Simulation summary

Compound & Case & Functional & ⁶⁹Ga quadrupole coupling constant [MHz] & net spin within the atom's Voronoi cell [electrons] \\
\hline
α-GaN & Cd replacing Ga complexed with Mn replacing Ga, charge -1, spin 2, about Cs symmetry, nucleus: Ga with 4 N at 1.91 to 1.95 Å, 3.21 Å from the atom with the most spin, mean of 2 alike & PBEsol on HSE06 geometries & -11.2 & 0.010 \\
monoclinic Ga$_{2}$O$_{3}$ & Be replacing Ga complexed with In replacing Ga, charge 0, spin 1/2, on the Ga site with 4 O at a mean 1.84 Å and the Ga site with 6 O at a mean 2.00 Å, about C1 symmetry, nucleus: Ga with 6 O at 1.91 to 2.10 Å, 2.1 Å from the atom with the most spin & r2SCAN on HSE06 geometries & 16.7 & -0.007 \\